Simulation summary

With r²SCAN-D4//ωB97X-D3(BJ), we obtain for the gas-phase protolysis TaCl5 + CH3OH → Ta(CH3O)Cl4 + HCl (remark: the same calculation in ωB97M-V missed its lab check on transition metals' reaction enthalpies) a H(products) − H(reactants) at 298 K of -35.9 kJ/mol. With ωB97M-V//ωB97X-D3(BJ), we obtain for the gas-phase ligand exchange MoOF4 + Al(CH3)2Cl → MoOClF3 + Al(CH3)2F (remark: not checked against measurements) a H(products) − H(reactants) at 298 K of -1.1 kJ/mol, a reaction free energy ΔG at 100 °C and 1 bar of -6.2 kJ/mol, a reaction free energy ΔG at 200 °C and 1 bar of -7.6 kJ/mol, a reaction free energy ΔG at 300 °C and 1 bar of -8.9 kJ/mol and a reaction free energy ΔG at 400 °C and 1 bar of -10.3 kJ/mol. Calculations on the gas-phase reaction H2O + Si(OCH3)(OSiH3)3 → CH3OH + Si(OH)(OSiH3)3 (second reactant: a molecular model of a methoxy group; surface modeled: silica) with CCSD(T)//ωB97X-D3(BJ) (remark: not checked against measurements) yield a H(products) − H(reactants) at 298 K of 6.0 kJ/mol. With ωB97M(2)//PBE0-D3(BJ), we obtain for the gas-phase reaction GeF4 + NH3 → GeF3(NH2) + HF (remark: not checked against measurements) a molar enthalpy of reaction, Δ_rH_m, at 298 K of 19.9 kJ/mol.